Simulation summary

Crystal  Space group  Functional  Result
La5Ni6Ga11  Cmmm, No. 65  r2SCAN  volume 18.3 Å³ per atom
C32H30Mn2N2O10  P-1  r2SCAN+rVV10  mean Bader basin volume (N) 13.3 Å³; mean Bader basin volume (H) 5.7 Å³; mean Bader basin volume (Mn) 10.4 Å³; mean Bader basin volume (C) 9.7 Å³; mean Bader basin volume (O) 16.4 Å³